crystal  symmetry  system  method  remark  result
Sc4Ru2GaSn  R-3m  Al substituting for Ga, 1 in 4  HSE06  -  electronic density of states near the Fermi level (within about 0.4 eV) 0.391 states/eV per atom
MgCu2SiS2Te2  Fmm2, orthorhombic  -  r2SCAN  -  B0 62 GPa
Co4B6O13  I-43m, cubic  neutral interstitial Cu atom (Cu_{i}), supercell of 46 atoms  r2SCAN  not the ground state  maximum displacement of a host atom from its unrelaxed position 0.280 Å
LuAgTe2(100) surface  P-421m, tetragonal  thickness t = 10.3 Å  r2SCAN  -  E_surf 0.47 J/m2
Fr2ScInCl6(110) surface  Fm-3m, cubic  thickness t = 7.7 Å  HSE06  -  mean NN distance 2.742 Å; film thickness t from the outermost nuclear positions 6.585 Å; minimum interatomic distance 2.404 Å
La3NiAl5  P-62m, hexagonal  -  PET-OMat-S (machine-learned potential)  -  elastic tensor component C44 58.01 GPa; Poisson's ratio (Hill) 0.260
Ga2SeS  -  N replacing S (N_{S}) in a sheet, sublattice concentration 1/8  HSE06  -  calculated largest eigenvalue gap in the neighborhood of the Fermi level 1.552 eV; calculated occupied-unoccupied gap 1.032 eV; net spin magnetic moment per cell 1 Bohr magnetons; highest spin moment of any atom 0.487 Bohr magnetons
Cd3SeTe2  P63mc, hexagonal  S replacing Te (S_{Te}) (site 2 of 2), sublattice concentration 1/12  r2SCAN  -  cell parameter a 4.510 Å; length of lattice vector c 22.12 Å; average distance from the dopant site to its 4 nearest neighbors 2.577 Å; relative change in volume per atom -1.827 %
Cs2AgVS4  Fddd  (010) surface, 10.5 Å film  r2SCAN  -  EA 3.85 eV
CaMg4Rh  Pmma, orthorhombic  neutral missing Mg atom (V_{Mg}) (5-fold site), supercell of 24 atoms  r2SCAN+SOC  -  electronic density of states near the Fermi level (within about 0.4 eV) 0.503 states/eV per atom
CaLaNi4Ge2  P-6m2  neutral Ca-on-La antisite, 32-atom cell  PBEsol  -  electronic density of states near the Fermi level (within about 0.4 eV) 0.613 states/eV per atom
Ni2B  I4/mcm, tetragonal  -  optPBE-vdW  -  electronic density of states near the Fermi level (within about 0.4 eV) 0.683 states/eV per atom
MgHfIr2  P4/mmm, tetragonal  Zn replacing Mg (Zn_{Mg}), sublattice concentration 1/8  r2SCAN  -  cell parameter a 3.217 Å; length of lattice vector c 6.183 Å; average distance from the dopant site to its 14 nearest neighbors 2.914 Å; relative change in volume per atom -0.579 %
BaSn2O3(001) surface  Imma, orthorhombic  thickness t = 15.4 Å  LDA  -  EA 3.52 eV
HfZrMoZn  F-43m, cubic  -  PBEsol  -  softest optical mode frequency at q = 0 (negative if unstable) 147.9 1/cm
NpO2F2  R-3m  sheet, 2 layers  rVV10  -  magnetic moment per atom 0.20 Bohr magnetons per atom
Co8N(111) surface  Fm-3m, cubic  thickness t = 12.3 Å  PBEsol  -  mean NN distance 1.975 Å; film thickness t from the outermost nuclear positions 10.21 Å; minimum interatomic distance 1.813 Å
Mn2CoAl  F-43m, cubic  Si replacing Al (Si_{Al}), sublattice concentration 1/8  B1WC  -  calculated occupied-unoccupied gap 0.000 eV; net spin magnetic moment per cell 65 Bohr magnetons; highest spin moment of any atom 3.695 Bohr magnetons
AuTlSb  Pna21, orthorhombic  -  r2SCAN  -  cell parameter a 6.654 Å; b-axis lattice constant 14.63 Å; length of lattice vector c 6.610 Å
MgY2GeO6  R-3, rhombohedral  -  r2SCAN  -  electron effective mass m* 2.41 m_0
Al4ZrSiO10  Amm2, orthorhombic  -  HSE06  doubtful: the cell and its end members may not have kept one structure  excess enthalpy over a mechanical mixture of Cmcm Al2SiO5 and Cmcm Al2ZrO5 23.44 meV/atom
D022 TiAl3  I4/mmm  Mo substituting for Al (site 2 of 2), 1 in 27  optPBE-vdW  doubtful: it includes the strain energy of another functional's geometry  substitutional energy 1.28 eV
Ga2Al2P3Sb  Pm, monoclinic  Se replacing Sb (Se_{Sb}), sublattice concentration 1/4  SCAN  doubtful: it includes the strain energy of another functional's geometry  substitutional energy -0.20 eV
YFeF6  Fm-3m  (001) surface, 12.3 Å film  HSE06  -  magnetic moment per atom 0.62 Bohr magnetons per atom